| compound | symmetry | system | method | remark | magnetization M [Bohr magnetons per atom] |
|---|---|---|---|---|---|
| CrIr3 | Pm-3m | - | DFT (PBE) | - | 0.3 |
| rock-salt CrN | - | -3% uniaxial strain along [111], other dimensions held | DFT (r2SCAN) | not the ground state | 1.4 |